DFT results

Pb2Zn2STe3 (space group Pm) was studied in PBEsol, where its direction-averaged hole mass mh (harmonic mean) equals 0.327 m_e, its G_VRH equals 18.19 GPa, its E_VRH equals 47.44 GPa, its νH equals 0.304 and its longitudinal acoustic velocity (polycrystalline average) equals 3.069 km s⁻¹.